| Compound | Space group | Case | Functional | Calculated energy gap [eV] | observed |
|---|---|---|---|---|---|
| tantalum oxide Ta2O5 | Pmmn, #59 | (010) face, 6.5 Å thick layer | r2SCAN | 2.37 | bulk Ta2O5 (phase not stated): band gap = 3.9 eV |
| ZrAsBr | P3m1, #156 | - | LDA | 1.27 | - |